r²SCAN+rVV10 with HSE06 band edges predicts that I4/mcm Ba3SiO5(001) on P21/c TaON(100) has a valence band discontinuity ΔEv (positive if higher in Ba3SiO5) of 0.604 eV and a conduction band discontinuity ΔEc (positive if higher in Ba3SiO5) of 2.47 eV.
r²SCAN+rVV10 predicts that a P-62m CaP(10-10)/Cmce BaB2Se6(001) stack has a W_sep of 0.787 J m⁻², a shortest interfacial contact distance of 2.39 Å and an interface dipole Δ of -1.42 eV.
r²SCAN+rVV10 gives a R-3m RbSmS2(10-14)/P3_221 SiO2(10-10) stack a shortest interfacial contact distance of 2.09 Å.
r²SCAN+rVV10 with HSE06 band edges gives Fm-3m VH2(111) on top of Pnma Ba3GeO(010) (remark: this method failed a lab check: a barrier's change between two metals on one substrate) an Ec − EF at the interface of 0.650 eV and an EF − Ev at the interface of -0.0695 eV.
r²SCAN+rVV10 gives a Fm-3m Ag(111)/C2/c SrSiO3(10-1) stack (remark: this method failed a lab check: work of separation) a W_sep of 0.574 J m⁻².
r²SCAN+rVV10 gives a Pm-3m CsAu(110)/P6_3/mmc WSe2(0001) stack a W_sep of 0.352 J m⁻², a shortest interfacial contact distance of 3.53 Å and an interface dipole Δ of -0.729 eV.
r²SCAN+rVV10 predicts that a film of Fe(110) on ZnAl2O4(001) has an equilibrium interface separation deq of 2.16 Å.
r²SCAN+rVV10 with HSE06 band edges gives P4/nmm BiOI(001) with a P4/nmm CaHCl(001) overlayer, lattice match 2 a valence band discontinuity ΔEv (positive if higher in CaHCl) of -0.191 eV and a conduction band discontinuity ΔEc (positive if higher in CaHCl) of 2.72 eV.